First-principles data

When BaSrMgP2 (Cmc21) is calculated with GW (G0W0@r2SCAN), the theoretical band gap is 1.99 eV.
We ran HSE06 on Cs2KP (P63/mmc) and found that its theoretical band gap is 0.80 eV.